First-principles data

LAK + Landauer transport gives F at the Σ3 (111)[1-10] symmetric tilt grain boundary (coherent twin) in fcc Ir (substituting for Ir, 3.12 solute atoms per nm²) (remark: the same calculation in r2SCAN missed its lab check on pure metals' clean boundaries; may not be converged) a segregation-induced change in GB specific resistance of 0.284 fΩ m², an AR of 0.384 fΩ m², a ⟨R⟩, average electron reflection probability of 41.6 % and a G/A (Landauer) of 1.084 ×10¹⁵ S/m².